{"formula": "gas-phase reaction Al(CH3)3 → Al(CH3)2 + CH3", "xc": "RPBE//PBE0-D3(BJ)", "remark": "not checked against measurements", "ΔH_r(T = 298 K) [kJ mol⁻¹]": 306.6}
{"formula": "α-quartz SiO2", "sg": "P3221", "case": "magnesium–nitrogen defect pair (MgSi–NO), charge 0, spin 1/2, about C1 symmetry, nucleus: Si with 3 O at 1.59 to 1.62 Å and 1 N at 1.79 Å, 1.79 Å from the atom with the most spin", "xc": "r2SCAN on HSE06 geometries", "remark": "the isotropic part lacks core polarization", "²⁹Si isotropic hf coupling (A_xx + A_yy + A_zz)/3 [MHz]": 34.7, "b(²⁹Si) (A∥ = a + 2b) [MHz]": -1.37}
{"formula": "the reaction AlClI* → AlCl* + I* on Al-terminated θ-CuAl2(001)", "xc": "optB88-vdW//rev-vdW-DF2", "remark": "the same calculation in rev-vdW-DF2 missed its lab check; the saddle has no imaginary mode on a rigid slab", "E_a from the adsorbed reactant [eV]": 0.32}
{"formula": "β-Si3N4(0001) with 6.0 NH2/nm² and 6.0 NH/nm²", "case": "band of the antisymmetric N-H stretch of weakly hydrogen-bonded NH2 bonded to Si (2 modes per cell) at the reacting site after the step N-MoF5* + N2H4 → N-MoF4(NHNH2)* + HF (earlier: MoF6 binds at N-H and loses F as HF; one surface proton had also moved), in-plane cell area of 1.5 nm²", "xc": "r2SCAN+rVV10", "remark": "the product may have lower forms", "bond length averaged over the stretching bonds [Å]": 1.011, "Cartesian interatomic force constant along the bond [eV/Å²]": 42.0, "H···N hydrogen-bond length [Å]": 2.32}
{"formula": "clean GaN(0001) with a 2×2 Ga-adatom reconstruction", "case": "reaction HCl(g) → Cl* + H* (dissociative adsorption; Cl goes to the Ga adatom and H to the Ga rest atom) at an adatom and the nearest rest atom (bare Ga and bare Ga), A = 1.05 nm² per surface cell", "xc": "r2SCAN+rVV10", "length of the newly formed Cl-Ga bond in the product [Å]": 2.15, "length of the newly formed H-Ga bond in the product [Å]": 1.64}
{"formula": "gaseous TaMeCl⁻", "case": "triplet, anion of: chloro(methyl)tantalum", "xc": "ωB97X-D3(BJ)", "remark": "a ground state's spin is unsure", "interatomic distance d(Ta-C) [Å]": 2.200, "interatomic distance d(Ta-Cl) [Å]": 2.398, "C–Ta–Cl angle [degrees]": 178}
{"formula": "SiH4 adsorbed on CH3-terminated Si(111), with one CH3 on each top Si atom", "case": "intact molecule, surface coverage 0.87 nm^-2", "xc": "r2SCAN+rVV10", "energy cost of deforming the surface to its adsorbed geometry [eV]": 0.00, "adsorbate deformation energy [eV]": 0.00, "interaction energy between the distorted adsorbate and distorted surface [eV]": -0.15, "nonlocal vdW term of the adsorption energy [eV]": -0.10, "zero-point energy change upon adsorption (ΔZPE) [eV]": 0.02, "highest harmonic wavenumber of the adsorbate [cm^-1]": 2239}
{"formula": "N at the Σ11 (113)[1-10] STGB of Cu (fcc)", "case": "interstitial, 3.14 solute atoms/nm²", "xc": "PBEsol + Landauer transport", "remark": "the same calculation in r2SCAN missed its lab check on pure metals' clean boundaries; may not be converged", "added area-specific resistance vs. the undoped boundary [fΩ m²]": 0.385, "specific resistance [fΩ m²]": 0.450, "electron reflection coefficient R (mean) [%]": 33.8, "Landauer–Büttiker conductance per unit area [×10¹⁵ S/m²]": 0.7515}
{"formula": "4H-SiC", "case": "fluorine–oxygen defect pair (F_i–O_i), 4H polytype, charge +1, Cs symmetry, atom: the defect's O, with 1 C and 2 Si as neighbours", "xc": "r²SCAN", "maximum eigenvalue of the atom's 3×3 on-site Hessian block (all other atoms frozen) [eV/Å²]": 50.4, "on-site force constant along the intermediate principal axis (all other atoms fixed) [eV/Å²]": 21.6, "self-force constant along the softest principal axis with the rest of the lattice frozen [eV/Å²]": 6.11}
{"formula": "a single W adatom on one layer of pseudomorphic Au on Ru(0001)", "xc": "transition-state theory on PBEsol with r2SCAN+rVV10's prefactor", "remark": "not checked against measurements; the adatom is metastable, as it's lower once it enters or rearranges the surface; functionals disagree on its spin; the added element's arrangement is assumed", "adatom hop rate per path along the easy diffusion direction at 25 °C [s⁻¹]": 8.2e+09, "adatom hop rate per path along the easy diffusion direction at 100 °C [s⁻¹]": 2.6e+10, "adatom hop rate per path along the easy diffusion direction at 250 °C [s⁻¹]": 9.4e+10}
{"formula": "t-ZrO2 (space group P42/nmc) co-doped with 6.25% Al and 6.25% Y on cation sites plus 3.12% compensating V_O per O site", "case": "unstressed, disorder represented by a single Zr28Al2Y2O62 quasirandom cell", "xc": "LDA", "remark": "the same calculation in r2SCAN+rVV10 missed its lab check", "mean static dielectric constant at fixed strain": 31.9, "lowest principal low-frequency permittivity at constant strain, electronic plus ionic": 28.6, "intermediate principal component of the static permittivity tensor (clamped)": 31.0, "greatest principal value of the static relative permittivity tensor at zero strain change": 36.0}
{"formula": "gaseous ZnMeF", "case": "name: fluoro(methyl)zinc", "xc": "r2SCAN-D4//ωB97X-D3(BJ)", "remark": "not checked against measurements; the ion is at best metastable; a dipole-bound anion wouldn't show in this basis", "adiabatic EA [eV]": 0.04}